Calculated properties

We ran transition-state theory on r2SCAN+rVV10 on a Hf monomer on W(100) (remark: this method missed its lab check on barriers; the slab's magnetism may be an artefact) and found that its rate per path of hopping in the second easiest direction (25 °C) is 4.4e-19 s⁻¹, its rate per path of hopping in the second easiest direction (100 °C) is 7e-13 s⁻¹, its rate per path of hopping in the second easiest direction (250 °C) is 8.3e-06 s⁻¹ and its rate per path of hopping in the second easiest direction (400 °C) is 0.069 s⁻¹.
We ran transition-state theory on r2SCAN+rVV10 on an adsorbed Ti monomer on Cu(110) stretched biaxially by 1.5% (remark: not checked against measurements; the adatom is metastable, as it's lower once it enters or rearranges the surface) and found that its rate per path of hopping in the second easiest direction (25 °C) is 2.5e-13 s⁻¹, its rate per path of hopping in the second easiest direction (100 °C) is 2.9e-08 s⁻¹, its rate per path of hopping in the second easiest direction (250 °C) is 0.017 s⁻¹ and its rate per path of hopping in the second easiest direction (400 °C) is 27 s⁻¹.
When Ta/NiAl(110) (single adatom, bare surface) is calculated with transition-state theory on RPBE with r2SCAN+rVV10's prefactor (remark: the same calculation in r2SCAN+rVV10 missed its lab check on barriers), the rate per path of hopping in the second easiest direction (25 °C) is 0.0010 s⁻¹, the rate per path of hopping in the second easiest direction (100 °C) is 1.4 s⁻¹, the rate per path of hopping in the second easiest direction (250 °C) is 5400 s⁻¹ and the rate per path of hopping in the second easiest direction (400 °C) is 530000 s⁻¹.
We ran transition-state theory on rev-vdW-DF2 with r2SCAN+rVV10's prefactor on a single Zr adatom on bare AlN(10-10) (remark: the same calculation in r2SCAN+rVV10 missed its lab check on barriers) and found that its rate per path of hopping in the second easiest direction (25 °C) is 2.3e-40 s⁻¹, its rate per path of hopping in the second easiest direction (100 °C) is 9.8e-30 s⁻¹, its rate per path of hopping in the second easiest direction (250 °C) is 1.3e-17 s⁻¹ and its rate per path of hopping in the second easiest direction (400 °C) is 6.6e-11 s⁻¹.